Au2MnAl [Cmmm] by r²SCAN -> crystal density 12.19 g/cm3, ΔE vs. competing phases 33 meV/atom, cohesive energy of the solid 3.76 eV per atom, N(EF) 0.31 per eV per atom